gas-phase reaction Zn(NEt2)2 + H2S → Zn(NEt2)(SH) + HNEt2 / transition-state theory on ωB97M(2)//PBE0-D3(BJ) (remark: not checked against measurements; the reactants first form a complex; the barrier from the reactants' complex may be much higher) / log10 of the rate per molecule in s⁻¹ under 100 Pa of the co-reactant (200 °C): 2.4 / log10 of the rate per molecule in s⁻¹ under 100 Pa of the co-reactant (300 °C): 2.3 / log10 of the rate per molecule in s⁻¹ under 100 Pa of the co-reactant (400 °C): 2.3
the gas-phase reaction MgCp2 + HF → MgCpF + CpH / transition-state theory on PBE0-D3(BJ) (remark: not checked against measurements; the saddle lies below the separated products; the reactants first form a complex; the barrier from the reactants' complex may be much higher) / log10 of the rate per molecule in s⁻¹ under 100 Pa of the co-reactant (200 °C): 6.6 / log10 of the rate per molecule in s⁻¹ under 100 Pa of the co-reactant (300 °C): 6.0 / log10 of the rate per molecule in s⁻¹ under 100 Pa of the co-reactant (400 °C): 5.6
the gas-phase reaction Nb(OiPr)5 + H2O → Nb(OH)(OiPr)4 + iPrOH / transition-state theory on r²SCAN-D4//PBE0-D3(BJ) (remark: not checked against measurements; the saddle lies below the separated products; the reactants first form a complex; the barrier from the reactants' complex may be much higher) / log10 of the rate per molecule in s⁻¹ under 100 Pa of the co-reactant (200 °C): 4.2 / log10 of the rate per molecule in s⁻¹ under 100 Pa of the co-reactant (300 °C): 3.7 / log10 of the rate per molecule in s⁻¹ under 100 Pa of the co-reactant (400 °C): 3.4
the gas-phase reaction TiCp2Cl2 + H2O → TiCp2Cl(OH) + HCl / transition-state theory on r²SCAN-D4//PBE0-D3(BJ) (remark: not checked against measurements; the barrier from the reactants' complex may be much higher) / log10 of the rate per molecule in s⁻¹ under 100 Pa of the co-reactant (200 °C): -7.0 / log10 of the rate per molecule in s⁻¹ under 100 Pa of the co-reactant (300 °C): -5.4 / log10 of the rate per molecule in s⁻¹ under 100 Pa of the co-reactant (400 °C): -4.4
gas-phase reaction AsMe3 + H2O → AsMe2(OH) + CH4 / transition-state theory on CCSD(T)//PBE0-D3(BJ) (remark: not checked against measurements; the barrier from the reactants' complex may be much higher) / log10 of the rate per molecule in s⁻¹ under 100 Pa of the co-reactant (200 °C): -26.1 / log10 of the rate per molecule in s⁻¹ under 100 Pa of the co-reactant (300 °C): -21.0 / log10 of the rate per molecule in s⁻¹ under 100 Pa of the co-reactant (400 °C): -17.4
gas-phase reaction Zr(OEt)4 + HF → ZrF(OEt)3 + EtOH / transition-state theory on ωB97M-V//PBE0-D3(BJ) (remark: not checked against measurements; the reactants first form a complex; the barrier from the reactants' complex may be much higher; at the collision or kT/h limit) / log10 of the rate per molecule in s⁻¹ under 100 Pa of the co-reactant (200 °C): 6.9
gas-phase reaction Ta(NtBu)(NEtMe)3 + SiH4 → Ta(NtBu)H(NEtMe)2 + SiH3(NEtMe) / transition-state theory on PBE0-D3(BJ) (remark: not checked against measurements; the saddle lies below the separated products) / log10 of the rate per molecule in s⁻¹ under 100 Pa of the co-reactant (200 °C): -2.9 / log10 of the rate per molecule in s⁻¹ under 100 Pa of the co-reactant (300 °C): -2.1 / log10 of the rate per molecule in s⁻¹ under 100 Pa of the co-reactant (400 °C): -1.6
gas-phase reaction Mo(NMe2)4 + NH3 → Mo(NH2)(NMe2)3 + HNMe2 / transition-state theory on PBE0-D3(BJ) (remark: not checked against measurements; the barrier from the reactants' complex may be much higher) / log10 of the rate per molecule in s⁻¹ under 100 Pa of the co-reactant (200 °C): -4.0 / log10 of the rate per molecule in s⁻¹ under 100 Pa of the co-reactant (300 °C): -2.9 / log10 of the rate per molecule in s⁻¹ under 100 Pa of the co-reactant (400 °C): -2.1
gas-phase reaction Li(iPr-amd) + H2O → Li(OH) + HiPr-amd, iPr-amd: N,N'-diisopropylacetamidinato / transition-state theory on CCSD(T)//PBE0-D3(BJ) (remark: not checked against measurements; the saddle lies below the separated products; the reactants first form a complex; the barrier from the reactants' complex may be much higher) / log10 of the rate per molecule in s⁻¹ under 100 Pa of the co-reactant (200 °C): 3.2 / log10 of the rate per molecule in s⁻¹ under 100 Pa of the co-reactant (300 °C): 4.0 / log10 of the rate per molecule in s⁻¹ under 100 Pa of the co-reactant (400 °C): 4.5
gas-phase reaction W(NEt2)6 + NH3 → W(NH2)(NEt2)5 + HNEt2 / transition-state theory on ωB97M-V//PBE0-D3(BJ) (remark: not checked against measurements; the barrier from the reactants' complex may be much higher) / log10 of the rate per molecule in s⁻¹ under 100 Pa of the co-reactant (200 °C): -29.8 / log10 of the rate per molecule in s⁻¹ under 100 Pa of the co-reactant (300 °C): -24.3 / log10 of the rate per molecule in s⁻¹ under 100 Pa of the co-reactant (400 °C): -20.4
gas-phase reaction ZrF4 + H2S → ZrF3(SH) + HF / transition-state theory on CCSD(T)//PBE0-D3(BJ) (remark: not checked against measurements; the saddle lies below the separated products; the barrier from the reactants' complex may be much higher) / log10 of the rate per molecule in s⁻¹ under 100 Pa of the co-reactant (200 °C): -3.1 / log10 of the rate per molecule in s⁻¹ under 100 Pa of the co-reactant (300 °C): -2.0 / log10 of the rate per molecule in s⁻¹ under 100 Pa of the co-reactant (400 °C): -1.2
the gas-phase reaction Ta(NtBu)(NMe2)3 + HF → Ta(NtBu)F(NMe2)2 + HNMe2 / transition-state theory on ωB97M-V//PBE0-D3(BJ) (remark: not checked against measurements; the reactants first form a complex; the barrier from the reactants' complex may be much higher) / log10 of the rate per molecule in s⁻¹ under 100 Pa of the co-reactant (200 °C): 5.8 / log10 of the rate per molecule in s⁻¹ under 100 Pa of the co-reactant (300 °C): 5.2 / log10 of the rate per molecule in s⁻¹ under 100 Pa of the co-reactant (400 °C): 4.9
the gas-phase reaction Rh(Me-amd)(CO)2 + NH3 → Rh(NH2)(CO)2 + HMe-amd, Me-amd: N,N'-dimethylacetamidinato / transition-state theory on PBE0-D3(BJ) (remark: not checked against measurements; the saddle lies below the separated products; the reactants first form a complex; the barrier from the reactants' complex may be much higher) / log10 of the rate per molecule in s⁻¹ under 100 Pa of the co-reactant (200 °C): -5.4 / log10 of the rate per molecule in s⁻¹ under 100 Pa of the co-reactant (300 °C): -2.9 / log10 of the rate per molecule in s⁻¹ under 100 Pa of the co-reactant (400 °C): -1.1
gas-phase reaction SiPh(OMe)3 + HF → SiF(OMe)3 + C6H6 / transition-state theory on r²SCAN-D4//PBE0-D3(BJ) (remark: not checked against measurements; the barrier from the reactants' complex may be much higher) / log10 of the rate per molecule in s⁻¹ under 100 Pa of the co-reactant (200 °C): -8.7 / log10 of the rate per molecule in s⁻¹ under 100 Pa of the co-reactant (300 °C): -6.8 / log10 of the rate per molecule in s⁻¹ under 100 Pa of the co-reactant (400 °C): -5.5
gas-phase reaction Zr(OMe)4 + H2S → Zr(OMe)3(SH) + MeOH / transition-state theory on PBE0-D3(BJ) (remark: not checked against measurements; the saddle lies below the separated products; the barrier from the reactants' complex may be much higher) / log10 of the rate per molecule in s⁻¹ under 100 Pa of the co-reactant (200 °C): 2.4 / log10 of the rate per molecule in s⁻¹ under 100 Pa of the co-reactant (300 °C): 2.5 / log10 of the rate per molecule in s⁻¹ under 100 Pa of the co-reactant (400 °C): 2.7
gas-phase reaction PBr3 + NH3 → PBr2(NH2) + HBr / transition-state theory on ωB97M-V//PBE0-D3(BJ) (remark: not checked against measurements; the barrier from the reactants' complex may be much higher) / log10 of the rate per molecule in s⁻¹ under 100 Pa of the co-reactant (200 °C): -0.5 / log10 of the rate per molecule in s⁻¹ under 100 Pa of the co-reactant (300 °C): 0.0 / log10 of the rate per molecule in s⁻¹ under 100 Pa of the co-reactant (400 °C): 0.4
gas-phase reaction SiH3Cl + NH3 → SiH3(NH2) + HCl / transition-state theory on ωB97M(2)//PBE0-D3(BJ) (remark: not checked against measurements; the barrier from the reactants' complex may be much higher) / log10 of the rate per molecule in s⁻¹ under 100 Pa of the co-reactant (200 °C): -4.0 / log10 of the rate per molecule in s⁻¹ under 100 Pa of the co-reactant (300 °C): -2.8 / log10 of the rate per molecule in s⁻¹ under 100 Pa of the co-reactant (400 °C): -1.9
gas-phase reaction Ge(OtBu)4 + HF → GeF(OtBu)3 + tBuOH / transition-state theory on r²SCAN-D4//PBE0-D3(BJ) (remark: not checked against measurements; the barrier from the reactants' complex may be much higher) / log10 of the rate per molecule in s⁻¹ under 100 Pa of the co-reactant (200 °C): -0.3 / log10 of the rate per molecule in s⁻¹ under 100 Pa of the co-reactant (300 °C): 0.2 / log10 of the rate per molecule in s⁻¹ under 100 Pa of the co-reactant (400 °C): 0.6
gas-phase reaction Ru(EtCp)2 + H2O → Ru(EtCp)(OH) + EtCpH / transition-state theory on r²SCAN-D4//PBE0-D3(BJ) (remark: not checked against measurements; the saddle lies below the separated products; the barrier from the reactants' complex may be much higher) / log10 of the rate per molecule in s⁻¹ under 100 Pa of the co-reactant (200 °C): -17.5 / log10 of the rate per molecule in s⁻¹ under 100 Pa of the co-reactant (300 °C): -12.7 / log10 of the rate per molecule in s⁻¹ under 100 Pa of the co-reactant (400 °C): -10.2
gas-phase reaction Al(NMe2)3 + H2S → Al(NMe2)2(SH) + HNMe2 / transition-state theory on ωB97M-V//PBE0-D3(BJ) (remark: not checked against measurements; the reactants first form a complex; the barrier from the reactants' complex may be much higher) / log10 of the rate per molecule in s⁻¹ under 100 Pa of the co-reactant (200 °C): 3.3 / log10 of the rate per molecule in s⁻¹ under 100 Pa of the co-reactant (300 °C): 3.2 / log10 of the rate per molecule in s⁻¹ under 100 Pa of the co-reactant (400 °C): 3.1
the gas-phase reaction GeH4 + NH3 → GeH3(NH2) + H2 / transition-state theory on PBE0-D3(BJ) (remark: not checked against measurements; the barrier from the reactants' complex may be much higher) / log10 of the rate per molecule in s⁻¹ under 100 Pa of the co-reactant (200 °C): -18.4 / log10 of the rate per molecule in s⁻¹ under 100 Pa of the co-reactant (300 °C): -14.4 / log10 of the rate per molecule in s⁻¹ under 100 Pa of the co-reactant (400 °C): -11.7
the gas-phase reaction MoCl5 + SiH4 → MoHCl4 + SiH3Cl / transition-state theory on ωB97M(2)//PBE0-D3(BJ) (remark: not checked against measurements) / log10 of the rate per molecule in s⁻¹ under 100 Pa of the co-reactant (200 °C): -3.4 / log10 of the rate per molecule in s⁻¹ under 100 Pa of the co-reactant (300 °C): -2.3 / log10 of the rate per molecule in s⁻¹ under 100 Pa of the co-reactant (400 °C): -1.5
gas-phase reaction Zr(OiPr)4 + H2O → Zr(OH)(OiPr)3 + iPrOH / transition-state theory on ωB97M-V//PBE0-D3(BJ) (remark: not checked against measurements; the saddle lies below the separated products; a structure keeps a stray imaginary mode; the reactants first form a complex; the barrier from the reactants' complex may be much higher) / log10 of the rate per molecule in s⁻¹ under 100 Pa of the co-reactant (200 °C): 1.4 / log10 of the rate per molecule in s⁻¹ under 100 Pa of the co-reactant (300 °C): 1.2 / log10 of the rate per molecule in s⁻¹ under 100 Pa of the co-reactant (400 °C): 1.1
gas-phase reaction MoOCl4 + HF → MoOFCl3 + HCl / transition-state theory on r²SCAN-D4//PBE0-D3(BJ) (remark: not checked against measurements; the barrier from the reactants' complex may be much higher) / log10 of the rate per molecule in s⁻¹ under 100 Pa of the co-reactant (200 °C): 1.3 / log10 of the rate per molecule in s⁻¹ under 100 Pa of the co-reactant (300 °C): 1.6 / log10 of the rate per molecule in s⁻¹ under 100 Pa of the co-reactant (400 °C): 1.8
gas-phase reaction Ir(acac)(chd) + H2 → IrH(chd) + Hacac, acac: acetylacetonato, chd: 1,3-cyclohexadiene / transition-state theory on ωB97M(2)//ωB97M-V (remark: not checked against measurements; the saddle lies below the separated products; oxidative addition wasn't searched) / log10 of the rate per molecule in s⁻¹ under 100 Pa of the co-reactant (200 °C): -8.8 / log10 of the rate per molecule in s⁻¹ under 100 Pa of the co-reactant (300 °C): -6.6 / log10 of the rate per molecule in s⁻¹ under 100 Pa of the co-reactant (400 °C): -5.0
the gas-phase reaction Zr(MeCp)2Me(OMe) + HF → Zr(MeCp)2MeF + MeOH / transition-state theory on ωB97M(2)//PBE0-D3(BJ) (remark: not checked against measurements; the reactants first form a complex; the barrier from the reactants' complex may be much higher) / log10 of the rate per molecule in s⁻¹ under 100 Pa of the co-reactant (200 °C): 4.8 / log10 of the rate per molecule in s⁻¹ under 100 Pa of the co-reactant (300 °C): 4.3 / log10 of the rate per molecule in s⁻¹ under 100 Pa of the co-reactant (400 °C): 4.0
gas-phase reaction Y(OMe)3 + NH3 → Y(NH2)(OMe)2 + MeOH / transition-state theory on ωB97M-V (remark: not checked against measurements; the saddle lies below the separated products; the reactants first form a complex; the barrier from the reactants' complex may be much higher) / log10 of the rate per molecule in s⁻¹ under 100 Pa of the co-reactant (200 °C): -1.8 / log10 of the rate per molecule in s⁻¹ under 100 Pa of the co-reactant (300 °C): -0.3 / log10 of the rate per molecule in s⁻¹ under 100 Pa of the co-reactant (400 °C): 0.8
the gas-phase reaction In(dmap) + H2O → In(OH) + Hdmap, dmap: 1-dimethylamino-2-propoxo / transition-state theory on PBE0-D3(BJ) (remark: not checked against measurements; the saddle lies below the separated products; the reactants first form a complex; the barrier from the reactants' complex may be much higher) / log10 of the rate per molecule in s⁻¹ under 100 Pa of the co-reactant (200 °C): 4.1 / log10 of the rate per molecule in s⁻¹ under 100 Pa of the co-reactant (300 °C): 4.8 / log10 of the rate per molecule in s⁻¹ under 100 Pa of the co-reactant (400 °C): 4.9
gas-phase reaction La(NEtMe)3 + NH3 → La(NH2)(NEtMe)2 + HNEtMe / transition-state theory on r²SCAN-D4//PBE0-D3(BJ) (remark: not checked against measurements; the saddle lies below the separated products; the reactants first form a complex; the barrier from the reactants' complex may be much higher) / log10 of the rate per molecule in s⁻¹ under 100 Pa of the co-reactant (200 °C): 6.7 / log10 of the rate per molecule in s⁻¹ under 100 Pa of the co-reactant (300 °C): 6.0 / log10 of the rate per molecule in s⁻¹ under 100 Pa of the co-reactant (400 °C): 5.5
gas-phase reaction SiH2I2 + H2O → SiHI2(OH) + H2 / transition-state theory on r²SCAN-D4//PBE0-D3(BJ) (remark: not checked against measurements; the barrier from the reactants' complex may be much higher) / log10 of the rate per molecule in s⁻¹ under 100 Pa of the co-reactant (200 °C): -10.7 / log10 of the rate per molecule in s⁻¹ under 100 Pa of the co-reactant (300 °C): -8.3 / log10 of the rate per molecule in s⁻¹ under 100 Pa of the co-reactant (400 °C): -6.7
gas-phase reaction AlEt2Cl + NH3 → AlEtCl(NH2) + C2H6 / transition-state theory on r²SCAN-D4//PBE0-D3(BJ) (remark: not checked against measurements; the barrier from the reactants' complex may be much higher) / log10 of the rate per molecule in s⁻¹ under 100 Pa of the co-reactant (200 °C): 2.8 / log10 of the rate per molecule in s⁻¹ under 100 Pa of the co-reactant (300 °C): 2.7 / log10 of the rate per molecule in s⁻¹ under 100 Pa of the co-reactant (400 °C): 2.7
the gas-phase reaction Ir(MeCp)(chd) + HF → IrF(chd) + MeCpH, chd: 1,3-cyclohexadiene / transition-state theory on ωB97M(2)//PBE0-D3(BJ) (remark: not checked against measurements; the saddle lies below the separated products; the barrier from the reactants' complex may be much higher) / log10 of the rate per molecule in s⁻¹ under 100 Pa of the co-reactant (200 °C): -13.4 / log10 of the rate per molecule in s⁻¹ under 100 Pa of the co-reactant (300 °C): -10.6 / log10 of the rate per molecule in s⁻¹ under 100 Pa of the co-reactant (400 °C): -8.7